{"formula": "Co9H", "sg": "Immm, orthorhombic", "case": "transition: Curie", "xc": "PBE force theorem, mean field", "mean-field Curie temperature from the magnetic force theorem [K]": 1511}